DFT results

one excess W atom in hydrogenated a-SiCN at 21 at.% H, charge 0, mean over cells' lowest sites / PBEsol on r²SCAN geometries (remark: not checked against measurements; the glass is a bond-switching model; the guest binds to a flaw of the glass in some cells; the glass settled further in some cells) / incorporation energy with respect to bulk W 1.26 eV / E_sol vs. isolated W atom -7.88 eV